DFT results

| formula | space group | case | measured | method | result |
|---|---|---|---|---|---|
| Gd2InO2 | I4/mmm | - | - | PET-OMat-S (machine-learned potential) | single-crystal elastic constant C44 17.76 GPa; Hill-averaged Poisson ratio 0.240; longitudinal sound speed in the polycrystalline material 3.340 km/s; polycrystalline transverse sound velocity 1.953 km/s; Debye temperature from elastic constants 231.1 K |
| ordered SrTe0.75S0.25 | Pm-3m | -1% uniaxial strain along [001] | - | PET-OMat-S (machine-learned potential) | mean atomic volume 35.5 Å³/atom |
| tetragonal CaTiO3 | I4/mcm | +1.5% shear strain between [100] and [001] | unstrained CaTiO3 (orthorhombic perovskite, Pnma): smallest direct gap 3.5 eV (Gamma-Gamma, approximate) | r2SCAN0 | calculated smallest direct gap 4.921 eV |
| Hf3Au5 | P4/mmm | - | - | PBEsol | DOS near EF (about ±0.2 eV) 0.536 states/eV per atom |